Simulation summary

We ran mBJ on NaYO2 (R-3m) and found that its calculated band gap in mBJ is 5.99 eV.